Compound  Space group  System  Functional  Remark  Result
bare MnO(100)  -  1.35 nm² cell  HSE06-D3(BJ)//r2SCAN+rVV10  -  valence band maximum of the slab relative to vacuum -4.72 eV; lowest unoccupied state of the slab, referenced to the vacuum level -1.75 eV
bare NiAl(110)  -  C atom (bonded to H and 2 O, and to Ni of the surface) of intact adsorbed HCOOH, coverage 1.08 per nm²  PBEsol ΔSCF on r2SCAN+rVV10 geometries  not checked against measurements  work-function-corrected C 1s binding-energy shift (φ of the adsorbate-free surface added) relative to C coordinated by H and 2 O in the free HCOOH molecule -4.54 eV
antipolar orthorhombic (Pbca) ZrO2 with Ge on 6.25% of the cation sites  -  clamped to the polar phase's (001) plane at 0% biaxial strain, in its own lowest orientation, one quasi-random Zr30Ge2O64 cell  DFT-r2SCAN  not checked against measurements  ΔE vs. polar Pca21 film 31.6 meV per formula unit
amorphous In-Zn oxide (In:Zn = 2:1)  -  In atom (neighbours O at 2.04, 2.18, 2.24 and 2.30 Å; H at 1.81 Å; nearest metal In at 3.31 Å; 1.81 Å from the defect) at an O vacancy holding one H (charge +1; as H on metal; the missing O was bonded to 3 In; nearest metals In at 1.8 Å, In at 2.1 Å, In at 3.5 Å, In at 3.6 Å and In at 3.6 Å)  r2SCAN ΔSCF  not checked against measurements; a learned potential made the glass; includes a lasting rearrangement of the glass; without the cell's charged background, about 0.2 eV higher per unit of positive charge  In 3d chemical shift in binding energy, referenced to the average of all In sites in the defect-free film -0.01 eV
interstitial O in a stack of monoclinic HfO₂(010) sandwiched between W(110) electrodes  -  1.7 Å from the outermost electrode layer at interface 1, areal density 9.4×10¹³ cm⁻²  LAK  one site in one model; not checked against measurements  E^f at EF of the metal electrode, vs. O₂ molecules -4.87 eV
β-Ga₂O₃ (space group C2/m) doped with 3.2×10²¹ cm⁻³ Nb (8.33% substitution on the Ga sublattice)  -  uncharged dopants in a regular array, each next to 6 oxygen atoms, r2SCAN lattice as before doping, mirror-only site symmetry, SOC ignored  DFT-r2SCAN  not checked against measurements; dopant states pin the Fermi level, so the carrier count is an estimate  mean energy of the third-lowest majority-spin Nb d level in the conduction band (above the valence band edge) 4.67 eV; bottom of the third-lowest majority-spin Nb d level in the conduction band (above the valence band edge) 4.56 eV; top of the third-lowest majority-spin Nb d level in the conduction band (above the valence band edge) 4.73 eV; filling of the third-lowest majority-spin Nb d level in the conduction band 0.0 %; share on Nb of the third-lowest majority-spin Nb d level in the conduction band 78 %
gas-phase dissociative ionization e⁻ + Ta(NEt)I3 → Ta(NEt)I2 + I⁺ + 2 e⁻  -  -  B2GP-PLYP-D3(BJ)//ωB97X-D3(BJ)  not checked against measurements; includes a large, rough spin-orbit shift  thermochemical onset at 0 K 14.03 eV
Rh  Fm-3m  Cu on Rh's site  RPBE on r2SCAN geometries  not checked against measurements  E_sol(Cu) vs. bulk Cu 0.30 eV
BPSG oxide with atomic ratios B/Si = 3/14 and P/Si = 2/14 (simulation cell Si₂₈B₆P₄O₇₅)  -  one Ne atom, at the limiting constriction of one cell, ringed by 4 Si, 1 B, 2 P and 7 O atoms, centre 2.02 Å from the nearest atom of the unperturbed matrix, nearest contact Ne–O at 2.41 Å, in the transition state  r2SCAN+rVV10  the glass is a bond-switching model; the top is approximate, as no saddle converged  Bader atomic charge Q(Ne) -0.03 e; largest single-atom displacement of the glass network 0.44 Å; host strain energy 0.27 eV
[Ru(C₂H₃O₃)(H₂O)₄]2+ in water  -  octahedral, doublet, ligand bound by 1 alcohol OH and 1 carboxyl O, protonated at coordinated alcohol O; ligand, in any protonation state: glycolate  ωB97M-V/SMD//B3LYP-D4 with no outer waters  -  highest occupied molecular orbital (HOMO) energy -10.209 eV; lowest unoccupied MO energy (orbital may be spatially diffuse) -1.502 eV; solvation energy ΔE_solv in implicit solvent -1049.6 kJ mol⁻¹; molecular dipole moment referenced to the center of mass 19.68 D
the gas-phase dissociative ionization e⁻ + PhCN → C7H4N (SMILES N#Cc1[c]cccc1) + H⁺ + 2 e⁻  -  parent molecule: benzonitrile  ωB97M-V//ωB97X-D3(BJ)  -  thermochemical onset at 0 K 18.33 eV
otherwise clean Si(001)-2×1, strained by +1.5% in its plane  -  reaction H* + H* → H2(g) (recombinative desorption) at the two atoms of one dimer (Si-H and Si-H), 2.44 nm² cell  r2SCAN+rVV10  -  ZPE contribution to the activation energy -0.11 eV; difference in zero-point energy between the separated products and the reactant state (products minus reactant) -0.16 eV
layered hexagonal (held flat) GaN with Sc on 50% of the cation sites, with the dopants filling whole columns along c  -  stress-free, Ga24Sc24N48 cell  r2SCAN+rVV10  -  average volume per cation 24.17 Å³; c/a ratio 1.281
gaseous SiCl2(SMe2)  -  -  PBE0-D3(BJ)  -  dipole moment 5.20 D; HOMO energy level -6.41 eV; calculated HOMO–LUMO gap 5.48 eV; zero-point vibrational correction 212.1 kJ mol⁻¹; absolute entropy at 298 K (standard state) 412 J/(mol K); harmonic frequency of the strongest IR band 444 cm⁻¹
gas-phase reaction Ru(CO)4(PF3) → Ru(CO)4 + PF3  -  -  a collision-limit estimate on ωB97M-V//PBE0-D3(BJ)  not checked against measurements  log10 of an upper bound on the high-pressure rate constant in s⁻¹ at 200 °C 2.7; log10 of an upper bound on the high-pressure rate constant in s⁻¹ at 300 °C 5.5; log10 of an upper bound on the high-pressure rate constant in s⁻¹ at 400 °C 7.5
non-crystalline In–Ga–Zn oxide with [In]:[Ga]:[Zn] = 1:1:2  -  O atom (neighbours Ga at 1.86 Å (which has 4 O), Zn at 1.96 Å (4 O), In at 2.15 Å (3 O); 4.35 Å from the defect) at an O vacancy holding one H (charge 0; as H on metal; the missing O was bonded to 1 In, 1 Ga and 2 Zn; nearest metals Ga at 1.8 Å, Zn at 2.3 Å, In at 2.5 Å, Zn at 2.5 Å and Ga at 3.4 Å)  DFT-r2SCAN  not checked against measurements; a learned potential made the glass; this form is never the stable one in HSE06  Fermi contact coupling A_iso of ¹⁷O -47.2 MHz; ¹⁷O hyperfine tensor eigenvalue closest to zero -35.1 MHz; ¹⁷O hyperfine principal value (intermediate in magnitude) -35.3 MHz; ¹⁷O hyperfine principal value (largest in magnitude) -71.3 MHz
NH₂/NH-terminated amorphous Si₃N₄ (4.3 NH₂/nm², 4.3 NH/nm²)  -  reaction N-H* + Hf(OtBu)4 → N-Hf(OtBu)3* + tBuOH (Hf(OtBu)4 = tetrakis(tert-butoxo)hafnium) at a full inhibitor layer of acetic acid (bound by AcOH + NH2* → C2H3O2* + NH3; 4.3 per nm²), at a gas pressure of 10 Pa, in a 1.16 nm² simulation cell  transition-state theory on rev-vdW-DF2//r2SCAN+rVV10  not checked against measurements; crowded by its periodic images; from a constrained structure, not a true saddle; its edge-sharing tetrahedra may be unusually reactive; one patch of a glass that a learned potential made; the slab has a lower form; with estimated vibrations  Arrhenius activation energy of the reaction from the adsorbed state at 250 °C 2.64 eV; log10 of the surface reaction rate constant relative to the adsorbed state, k in s⁻¹, T = 250 °C -15.4
a Ga dangling bond (backed by three N) near the interface of SiO2 on the polar faces of GaN  -  0.7 Å into the GaN from interface 1, the Ga face, (0001), of GaN against SiO2, total charge 0, reaction: Ga-H → bare Ga + H on a nearby anion  DFT-HSE06  one path at one site in one model; not checked against measurements  barrier for the forward reaction 1.71 eV; activation energy for the reverse reaction, Ea,r 0.05 eV; reaction energy 1.66 eV
ullmannite-type PdSbS  -  structure optimized with r2SCAN  r2SCAN + Boltzmann transport with a constant mean free path  this method missed its lab check; the mean Hall coefficient's sign depends on the scattering that is assumed  low-field Hall coefficient R0 at T = 295 K 8.06 ×10⁻¹⁰ m³/C
pristine surface of amorphous InGaZnO₄  -  surface In atom (bonded to 3 O, and to N of the adsorbate; 0.7 Å below the adsorbate-free surface's top heavy atom) beside intact adsorbed SiH3(NiPr2), θ = 0.86 nm⁻²  PBEsol ΔSCF on r2SCAN+rVV10 geometries  its lab check passed, but had no case like this; one small patch, and a learned potential made the glass; partly dissociated, with a bond stretched by over 18%; at best metastable, as a reacted form is lower; a bond of the surface opens  ΔEB(In 3d5/2) relative to the substrate line 0.62 eV
reaction Ir(EtCp)(chd)* → Ir(cyclo[C(CHCH3)CHCHCHCH])(chd)* + H* on Ir(111)  -  chd: 1,3-cyclohexadiene  RPBE//rev-vdW-DF2  -  transition-state level on the energy profile, with the gas-phase reactant as zero 1.32 eV
the reaction SiH2* → SiH* + H* on Si-terminated TaSi2(10-12)  -  -  r2SCAN+rVV10//rev-vdW-DF2  the same calculation in rev-vdW-DF2 missed its lab check  energy barrier for the surface reaction from the adsorbed initial state 0.03 eV
gaseous Sb(OH)2⁻  -  singlet, anion of: dihydroxoantimony  ωB97X-D3(BJ)  -  zero-point vibrational energy 0.714 eV; min. harmonic vib. freq. 182 cm⁻¹; maximum harmonic wavenumber ν̃_max 3902 cm⁻¹
B in place of Si at the WSi₂(110) (tetragonal) / TaN(0001) (WC-type, Ta-terminated) coincidence interface  -  areal solute density 1/0.71 nm⁻², commensurate 4:9 surface cells, θ = 0.2°, ε(TaN) = 3.1%, 2.3%  DFT-r2SCAN  not checked against measurements; an idealized interface, with no sites tried inside the TaN; the host has moments that may be an artifact; the conductor would break within itself first  energy of segregation to the TaN free surface created by fracture, from a substitutional site in bulk WSi₂ (negative if exothermic) -0.68 eV